Simulation summary

PW91 predicts that Nb3Ga2 (P4/mbm) has a density of states within about 0.2 eV of the Fermi level of 0.405 states/eV per atom.
r2SCAN+rVV10 gives GaAlSb2 (Cm) (under biaxial strain of -1% in the (001) plane) a density of states within about 0.2 eV of the Fermi level of 0.375 states/eV per atom.
GGA-PBEsol predicts that W2MoSi6 (C2/m) (under biaxial strain of +1% in the (010) plane) has a density of states within about 0.2 eV of the Fermi level of 0.095 states/eV per atom, an energy relative to the unstrained cell of 4.292 meV/atom and a mean in-plane stress, positive in tension of 5.131 GPa.
MS2 predicts that InGa2Bi3 (P3m1) (under biaxial strain of +2.25% in the (10-10) plane) has a density of states within about 0.2 eV of the Fermi level of 0.143 states/eV per atom.
GGA-PBEsol predicts that Mn2As (P4/nmm) (FM) has a density of states within about 0.2 eV of the Fermi level of 0.624 states/eV per atom, a spin polarisation near the Fermi level of -27.23 % and a largest spin moment on one atom of 2.821 μB. When Mn2As (tetragonal, P4/nmm) is measured, the ordered moment is 3.7 μB (powder, for Mn, Mn(I) site, neutron diffraction).
PBE+D3(BJ) gives Sb2Te3 (C2/c) (at 2 GPa) a density of states within about 0.2 eV of the Fermi level of 0.383 states/eV per atom.
DFT-LDA gives Ce3Ga (Pm-3m) (at 0.5 GPa) a density of states within about 0.2 eV of the Fermi level of 3.007 states/eV per atom and a mean Fermi velocity of 1.498 10⁵ m/s.
r2SCAN meta-GGA gives Ru9Pt (P-6m2) (under biaxial strain of -1.5% in the (10-10) plane) a density of states within about 0.2 eV of the Fermi level of 0.821 states/eV per atom and a mean in-plane stress, positive in tension of -10.46 GPa.
rev-vdW-DF2 predicts that ScBN2 (P-6m2) (on the lattice of AlBN2) has a density of states within about 0.2 eV of the Fermi level of 0.289 states/eV per atom and a mean Fermi velocity of 2.922 10⁵ m/s.
DFT-LDA predicts that VFeS2F2 (Pmm2) (at 8 GPa) (remark: doubtful) has a density of states within about 0.2 eV of the Fermi level of 0.503 states/eV per atom.
GGA-PBE gives Hf2TiGeSi4 (Pm) (+2.4% uniaxial strain along [010]) a density of states within about 0.2 eV of the Fermi level of 0.472 states/eV per atom, an energy relative to the unstrained cell of 4.305 meV/atom and a uniaxial stress, positive in tension of 3.286 GPa.
vdW-DF-cx predicts that InGa4PSb4 (R3m) (under biaxial strain of +1% in the (10-10) plane) has a density of states within about 0.2 eV of the Fermi level of 0.066 states/eV per atom.
GGA-PBEsol predicts that NaSb (P63/mmc) has a density of states within about 0.2 eV of the Fermi level of 0.703 states/eV per atom and an energy relative to the P21/c structure of 690.3 meV/atom.
optB88-vdW gives TiNbMo2 (Fm-3m) a density of states within about 0.2 eV of the Fermi level of 1.129 states/eV per atom and a mean Fermi velocity of 4.950 10⁵ m/s.
RPBE predicts that Ga2NP (P3m1) (on the lattice of Al2NP) has a density of states within about 0.2 eV of the Fermi level of 0.062 states/eV per atom.
DFT-LDA gives TiGe2TaO6 (P4/mmm) a density of states within about 0.2 eV of the Fermi level of 0.320 states/eV per atom.
GGA-PBE gives IrPt3Si4 (Pm) (+2.4% biaxial strain in the (010) plane) a density of states within about 0.2 eV of the Fermi level of 0.254 states/eV per atom, an energy relative to the unstrained cell of 13.35 meV/atom and a mean in-plane stress, positive in tension of 5.451 GPa.
GGA-PBE predicts that a sheet of ZrSeTe (+0.8% uniaxial strain in its plane, at right angles to a shortest lattice vector) has a density of states within about 0.2 eV of the Fermi level of 0.259 states/eV per atom.
AM05 gives ZrCS (C2/m) a density of states within about 0.2 eV of the Fermi level of 0.246 states/eV per atom.
SCAN predicts that FeNiB (Fmmm) (+3% uniaxial strain along [001]) has a density of states within about 0.2 eV of the Fermi level of 0.545 states/eV per atom, a spin polarisation near the Fermi level of -42.08 % and a largest spin moment on one atom of 2.333 μB.
GGA-PBEsol gives RbTlTe2 (P6_3/mmc) (remark: doubtful) a density of states within about 0.2 eV of the Fermi level of 0.313 states/eV per atom.
GGA-PBE predicts that ScV3As5 (P-62m) has a density of states within about 0.2 eV of the Fermi level of 0.804 states/eV per atom, a spin polarisation near the Fermi level of 39.20 % and a largest spin moment on one atom of 0.995 μB.
GGA-PBE gives Li2InN (Cmcm) a density of states within about 0.2 eV of the Fermi level of 0.246 states/eV per atom.
rev-vdW-DF2 gives rammelsbergite (NiAs2) (Pnnm) (+2.4% biaxial strain in the (001) plane, other dimensions held) a density of states within about 0.2 eV of the Fermi level of 0.441 states/eV per atom, an energy relative to the unstrained cell of 15.38 meV/atom and a mean in-plane stress, positive in tension of 5.652 GPa.
TPSS predicts that LaInGa (P-6m2) has a density of states within about 0.2 eV of the Fermi level of 0.549 states/eV per atom and a mean Fermi velocity of 5.146 10⁵ m/s.
GGA-PBE predicts that B2 TiRu (Pm-3m) (at 3 GPa) has a density of states within about 0.2 eV of the Fermi level of 0.271 states/eV per atom, a mean Fermi velocity of 6.450 10⁵ m/s, a Drude plasma energy (mean over directions) of 4.812 eV and a resistivity times mean free path, ρλ (mean over directions) of 15.13 10⁻¹⁶ Ω m².
GGA-PBE gives WHfSe4 (P3m1) a density of states within about 0.2 eV of the Fermi level of 0.298 states/eV per atom.
PBE+D3(BJ) gives NiSbTe4 (P2/m) a density of states within about 0.2 eV of the Fermi level of 0.595 states/eV per atom.
GGA-PBE predicts that TaCu2Al (P4mm) has a density of states within about 0.2 eV of the Fermi level of 0.374 states/eV per atom, a mean Fermi velocity of 5.700 10⁵ m/s, a shear modulus (Hill average) of 65.03 GPa, a Young's modulus (Hill average) of 170.4 GPa, an elastic constant C11 of 241.5 GPa and an elastic constant C12 of 95.37 GPa.
BLYP predicts that HfWN2 (P-3m1) (under biaxial strain of +1% in the (10-10) plane) has a density of states within about 0.2 eV of the Fermi level of 0.218 states/eV per atom and a mean Fermi velocity of 4.136 10⁵ m/s.
DFT-LDA predicts that Tl2SbBi (P-4m2) has a density of states within about 0.2 eV of the Fermi level of 0.185 states/eV per atom and a mean Fermi velocity of 5.981 10⁵ m/s.
GGA-PBE gives HfCu2Al (P4mm) a density of states within about 0.2 eV of the Fermi level of 0.512 states/eV per atom, a mean Fermi velocity of 4.610 10⁵ m/s, a shear modulus (Hill average) of 46.79 GPa, a Young's modulus (Hill average) of 124.6 GPa, an elastic constant C11 of 149.1 GPa and an elastic constant C12 of 115.3 GPa.